Simulation summary

r2SCAN ΔSCF predicts that the Cl_O–V_Al pair in sapphire (Al₂O₃) (charge -2, atom: Cl with 3 Al at 2.17 to 2.31 Å and 7 O at 2.69 to 2.78 Å, part of the defect) (remark: such values missed their lab check, which had only other elements) has a Cl 2p XPS chemical shift vs. Cl on the O site (q = +1) of -2.52 eV, an initial-state contribution to the Cl 2p core-level shift relative to substitutional Cl on the O site in charge state +1 of -2.47 eV and a final-state contribution to the Cl 2p core-level shift relative to Cl on the O site in charge state +1 of -0.05 eV.